Formula & Symmetry & Functional & Result \\
\hline
double perovskite Ca$_{2}$AlNbO$_{6}$ & - & r2SCAN & bulk modulus 189 GPa \\
Nd$_{4}$GeO$_{8}$ & Pnma & r2SCAN & electrons per atom (filled shells, Nd 5d) 1.2; band centre from the valence band top (filled shells, Nd 5d) -2.16 eV; electrons per atom (filled shells, Ge 4s) 0.6; band centre from the valence band top (filled shells, Ge 4s) -6.90 eV; electrons per atom (filled shells, Ge 4p) 1.0; band centre from the valence band top (filled shells, Ge 4p) -4.10 eV \\
C$_{2}$H$_{6}$CdCl$_{2}$N$_{10}$ & P2$_{1}$/c & r2SCAN+rVV10 shifted to the HSE06 gap & refractive index at 589 nm (at 27° from a) 1.59; refractive index at 589 nm (along b) 1.84; refractive index at 589 nm (at 47° from c) 1.85 \\
Rb2UI4F2 & C2/m, No. 12 & r2SCAN+U shifted to the HSE06 gap & onset of direct absorption at 1 per μm 3.97 eV; computed onset above band gap 0.65 eV; onset of direct absorption at 10 per μm 4.64 eV; direct absorption at 589 nm 0.00 per μm; efficiency of an ideal solar cell 0.5 μm thick by direct absorption 0.2 % \\
γ-Ag$_{5}$Zn$_{8}$ & - & r2SCAN & states at the Fermi level 0.13 per eV per atom \\
Fe$_{2}$NiPdN & P4/mmm & r2SCAN & formation energy -0.16 eV/atom \\
NiPdSn4 & P4/mmm & r2SCAN & unscreened plasma energy of free electrons 6.21 eV; least unscreened plasma energy over polarisations 6.14 eV; lowest plasmon 14.28 eV; plasmonic quality −ε1/ε2 at 633 nm 0.34; sunlight absorbed by an opaque piece 35 %; daylight through a 10 nm film 16 % \\
C7H3AgN2O6 & P2_1/c & r2SCAN+rVV10 & field gradient Vzz (Ag) -13.9 ×10²¹ V/m²; field gradient's asymmetry (Ag) 0.34 \\